Li$_2$EuGeS$_4$ in I$\bar{4}$2m, substitutional Pb on the Li site, 1 of 8 replaced by r2SCAN meta-GGA → net spin moment of the cell 29 μB, largest spin moment on one atom 6.931 μB